We ran PBEsol on Cu substituting for Ag (12-fold site) in YAg8Al4 (C2/m) (1 in 16) and found that its lattice constant a is 10.51 Å, its lattice constant b is 9.145 Å, its lattice constant c is 5.283 Å, its mean distance from the doped site to its 12 nearest neighbours is 2.819 Å and its change in volume per atom is -1.332 %.

When the (001) surface of LaVO4 (lanthanum vanadate) (I41/a, tetragonal) (8.9 Å thick) is calculated with LDA, the electron affinity is 4.16 eV.

We ran PBEsol on LiAgGa2S4 (I-4, tetragonal) and found that its elastic constant C33 is 73.25 GPa, its elastic constant C44 is 31.23 GPa, its highest zone-centre vibration of the computed cell is 368.6 cm⁻¹, its Poisson's ratio (Hill average) is 0.328, its longitudinal speed of sound in a polycrystal is 4.730 km/s and its transverse speed of sound in a polycrystal is 2.392 km/s.

We ran PBEsol on NiAgCu2 (R-3m, rhombohedral) (remark: without LO-TO splitting) and found that its top optical phonon is 276 cm-1.

We ran rVV10 on a free-standing 2D crystal of HfPt2S2Se4 (C2/m, monoclinic) (1-layer-thick film) and found that its mean electron mass is 0.86 m_e.

We ran HSE06 on LiSnS2 (R-3m, rhombohedral) and found that its theoretical band gap is 0.00 eV.

When Sr incorporated on the Ca sublattice (Sr_Ca) in Ca2Pd3Bi (R-3m, rhombohedral) (25% Sr doping) is calculated with vdW-DF-cx, the density of states within about 0.4 eV of the Fermi level is 0.449 states/eV per atom.

When HfTaAg (P4/nmm, tetragonal) is calculated with PET-OMat-S (machine-learned potential), the energy of formation is -0.07 eV/atom.

We ran r2SCAN+SOC on Mg2ZnO3 (P42/mmc, tetragonal) and found that its theoretical widest gap near the Fermi level is 2.491 eV and its theoretical gap between filled and empty levels is 2.491 eV.

When Y5Ru2Ga (Fmmm) is calculated with GAM, the density of states within about 0.4 eV of the Fermi level is 0.847 states/eV per atom.

When a neutral Au antisite on the Ca site (Au_Ca) in CaYAu2Ga4 (Amm2, orthorhombic) (32 atoms per supercell) is calculated with vdW-DF-C09, the density of states within about 0.4 eV of the Fermi level is 0.324 states/eV per atom.

We ran HSE06 on Pb substituting for In in InCuHfSe3 (Cmcm) (1 in 6) (remark: doubtful) and found that its theoretical widest gap near the Fermi level is 0.816 eV and its net spin moment of the cell is 1 μB.

We ran PBEsol on a neutral Al antisite on the Pd site (Al_Pd) in Ti2Pd2Au2InAl (P-4m2, tetragonal) (pure-element reservoirs, 32-atom supercell) and found that its defect formation energy is 1.20 eV.

When Al incorporated on the Ga sublattice (Al_Ga) in Y3NiIn2Ga3 (P31m, trigonal) (1 out of 9) is calculated with r2SCAN+SOC, the density of states within about 0.4 eV of the Fermi level is 0.363 states/eV per atom.

We ran HSE06 on a (110)-oriented film of BaVS3 (barium vanadium sulfide) (~11 Å thick, outermost S replaced by O) and found that its largest spin moment on one atom is 1.022 μB.

When the (10-10) Mn2Ga2Si surface (P-3m1, trigonal) (10.4 Å thick) is calculated with HSEsol (remark: doubtful: it includes the strain energy of another functional's geometry), the surface energy is 1.16 J/m2.

When Sc incorporated on the Ta sublattice (Sc_Ta) (site 3 of 3) in Ta5W3 (P4/mmm, tetragonal) (1 out of 20) is calculated with r2SCAN, the density of states within about 0.4 eV of the Fermi level is 0.932 states/eV per atom.

We ran rVV10 on the (100) PdPtGe surface (I-4m2, tetragonal) (7.9 Å thick) and found that its work function is 5.06 eV.

We ran r2SCAN on the (11-20) surface of YScAu2Ge2 (P3m1) (8.7 Å film) and found that its electron affinity is 3.96 eV.

When the (11-20) surface of Co5NiCu (R3m) (6.1 Å film) is calculated with EAM (force field), the surface energy is 2.16 J/m2.

When MgTi5Ni6 (Immm, orthorhombic) is calculated with r2SCAN, the energy of formation is -0.35 eV/atom.

We ran r2SCAN on Mg2Zn3Al2 (C2/m, monoclinic) and found that its theoretical band gap is 0.00 eV.

We ran PBEsol on Mg4TeS3 (Cm) and found that its static permittivity is 7.4.

We ran vdW-DF2 on Sn incorporated on the In sublattice (Sn_In) (site 1 of 4) in Mg2In9Ga (P4/mmm, tetragonal) (5.56% Sn doping) and found that its density of states within about 0.4 eV of the Fermi level is 0.436 states/eV per atom.